Calculated properties

[r²SCAN+SOC] SnZnTe₂, neutral V_Te (next to 3 Zn) in a sheet, 36-atom supercell, referenced to the pure elements (remark: doubtful: it includes the strain energy of another functional's geometry): formation enthalpy = 2.79 eV
[DFT-r2SCAN] Ti2NbAl3 (Cmmm): volume per atom = 16.2 Å3/atom